{"formula": "Cu2C3N3H5I2", "sg": "P-1", "case": "(102) surface, ending in H over CN", "xc": "r2SCAN+rVV10", "empty surface state depth below E_C [eV]": 0.71, "isotropic surface stress f (tensile positive) [N/m]": 0.0}
{"formula": "tetragonal BeCdGe2P4", "sg": "No. 82", "case": "Ge-on-Be antisite defect", "xc": "HSE06", "remark": "further charges may be stable", "charge-state transition level (2+/+) referenced to the VBM [eV]": 1.05, "charge-state transition level (2+/+) under the CBM [eV]": 0.67, "charge-state transition level (+/0) referenced to the VBM [eV]": 1.32, "donor ionization energy (+/0) [eV]": 0.40}
{"formula": "tetragonal ZrNbO4", "sg": "No. 109", "xc": "r²SCAN", "minimum Nb–O interatomic distance [angstrom]": 2.02, "minimum Zr–O interatomic distance [angstrom]": 2.07}
{"formula": "rhombohedral indium gallium zinc oxide", "sg": "No. 160", "case": "As replacing Zn, in the growth that favours it most", "xc": "r2SCAN with HSE06 band edges", "formation energy at the VBM for charge state +3 [eV]": -5.76}
{"formula": "4H-SiC", "sg": "P63mc", "case": "N on C's site next to Si on C's site", "xc": "r²SCAN", "charge-state transition level (+/−) referenced to the VBM [eV]": 2.66}
{"formula": "sillenite Bi12TiO20", "case": "electron trapped by its own lattice distortion", "xc": "r²SCAN", "remark": "no self-trapped carrier was found", "polaron stabilization energy [eV]": 0.00}
{"formula": "cubic indium oxide", "case": "interstitial N atom", "xc": "r2SCAN with HSE06 band edges", "remark": "further charges may be stable", "number of unpaired electrons (q = +3)": 0.00, "number of unpaired electrons (q = +2)": 1, "number of unpaired electrons (q = +1)": 2, "number of unpaired electrons (q = 0)": 1}
{"formula": "Mg3Al2Si3O12 garnet", "case": "Be replacing Al, in the growth that favours it most", "xc": "r2SCAN with HSE06 band edges", "remark": "further charges may be stable", "formation energy at the VBM for charge state 0 [eV]": 3.38, "formation energy at the VBM for charge state -1 [eV]": 5.07}
{"formula": "BiCmCl6", "sg": "C2", "xc": "r2SCAN+rVV10", "energy above the ground-state hull [meV atom⁻¹]": 65, "E_coh [eV atom⁻¹]": 3.69, "mass per unit volume [g/cm³]": 4.44, "net magnetisation [μB per formula unit]": 7, "energy of formation including the spin-orbit interaction [eV atom⁻¹]": -1.799}
{"formula": "V3Te4", "sg": "C2/m", "case": "Te and V on each other's sites, charge: 0", "xc": "r²SCAN", "remark": "ends as another defect, in which an exchanged atom lies far from the site that it was given", "formation energy of a close antisite pair [eV]": 5.23}
{"formula": "gallium nitride", "case": "defect pair of C replacing Ga and a N interstitial", "xc": "HSE06", "E_b (isolated defects minus complex) for C_Ga⁺ + N_i²⁺ -> (C_Ga–N_i)³⁺ [eV]": 1.73, "E_b (isolated defects minus complex) for C_Ga⁺ + N_i⁺ -> (C_Ga–N_i)²⁺ [eV]": 1.50, "E_b (isolated defects minus complex) for C_Ga⁺ + N_i⁰ -> (C_Ga–N_i)⁺ [eV]": 2.32, "E_b (isolated defects minus complex) for C_Ga⁺ + N_i⁻ -> (C_Ga–N_i)⁰ [eV]": 3.65}
{"formula": "beta-bismuth arsenate", "case": "(001) slab, top layer 2 O, then BiAs, from the bulk band edges", "xc": "HSE06", "ionization potential (IP) [eV]": 8.36}